GGA-PBEsol run on WTiO4 in Pmc21 finished: DOS within ~0.4 eV of E_F = 0.455 states/eV per atom
OFR2 run on CrB-type NbB in Cmcm, Pt substituting for Nb, 1 in 14 finished: DOS within ~0.4 eV of E_F = 0.314 states/eV per atom
AM05 run on BaMgZn2Al2 in P-3m1, neutral Mg vacancy, 24-atom cell finished: DOS within ~0.4 eV of E_F = 0.482 states/eV per atom
r2SCAN+SOC run on Ir2AuTe4 in Fd-3m, Br substituting for Te, 1 in 32 finished: DOS within ~0.4 eV of E_F = 0.300 states/eV per atom
r²SCAN run on WRu2Ni in P4/mmm finished: DOS within ~0.4 eV of E_F = 0.641 states/eV per atom
GGA-PBEsol run on La2Pd2PAsO2 in P4mm finished: DOS within ~0.4 eV of E_F = 0.404 states/eV per atom
HISS+SOC run on LaLuRh5B4 in Fmm2 finished: DOS within ~0.4 eV of E_F = 0.224 states/eV per atom
r²SCAN run on Ta2W3Mo2 in C2/m, neutral W vacancy defect (Vac_W) (next to 2 Mo, 4 Ta and 2 W), 28-atom cell finished: DOS within ~0.4 eV of E_F = 0.566 states/eV per atom
HSE run on HfNbCN in P3m1, Mo atom occupying a Hf lattice site (Mo_Hf) (next to 6 N), 25% Mo finished: DOS within ~0.4 eV of E_F = 0.310 states/eV per atom
r²SCAN run on Ba3Pd2PtMn3Ga3 in Cm finished: DOS within ~0.4 eV of E_F = 0.453 states/eV per atom, spin polarization near the Fermi level = 17.31 %, maximum spin magnetic moment on a single atom = 4.064 Bohr magnetons, enthalpy of mixing ΔH_mix from the R3m end members BaPdMnGa and BaPtMnGa = -0.308 meV/atom
rMS-RPBEl run on PdCuAl2 in P4/mmm, neutral Cu on the Pd site (Cu_Pd), 32-atom cell finished: DOS within ~0.4 eV of E_F = 0.209 states/eV per atom
r²SCAN run on ZrMn2B2 in I4/mmm finished: DOS within ~0.4 eV of E_F = 0.595 states/eV per atom, spin polarization near the Fermi level = 13.43 %, maximum spin magnetic moment on a single atom = 2.029 Bohr magnetons